First-principles data

| Crystal | Method | Barrier height for electrons going from Zn0.1875Cd0.8125Se to Cd0.875Mg0.125S0.625Se0.375 [eV] | Barrier height for holes going from Zn0.1875Cd0.8125Se to Cd0.875Mg0.125S0.625Se0.375 [eV] | Computed E_g(Zn0.1875Cd0.8125Se) [eV] | Computed E_g(Cd0.875Mg0.125S0.625Se0.375) [eV] |
|---|---|---|---|---|---|
| Zn0.1875Cd0.8125Se/Cd0.875Mg0.125S0.625Se0.375 on Zn0.125Cd0.875Se(001) | HSE06 with spin–orbit coupling | 0.127 | 0.285 | 1.48 | 1.89 |